Computed values

According to B3LYP-D4/C-PCM, INT2 of the aqueous acid hydrolysis of the Si–N bond in the Si(NHSiH3)2F–NHSiH3 silicon nitride model cluster with H3O⁺ (3 further explicit waters, etchant at 1 mol/L, associative path; at this point: adduct) has an angle between the newly formed bond and the leaving-group bond of 89 °.
At the B3LYP-D4/C-PCM level, the intermediate in the aqueous cleavage of the Y-O bond of Y(OH)2(H2O)-OY(OH)2(H2O) (a cluster model of Y2O3) by HCl (3 further explicit waters, etchant at 1 mol/L, its parts already together, a path on which the metal first binds the new group; at this point: with the bond whole and a new group other than water on the metal) shows an angle between the newly formed bond and the leaving-group bond of 160 °.
At the B3LYP-D4/C-PCM level, the intermediate in the aqueous cleavage of the Mo-O bond of MoO2(OH)-OMoO2OH (a cluster model of MoO3) by F⁻ (3 further explicit waters, etchant at 1 mol/L, a path on which the metal first binds the new group; at this point: with the bond whole and a new group other than water on the metal) shows an angle between the newly formed bond and the leaving-group bond of 152 °.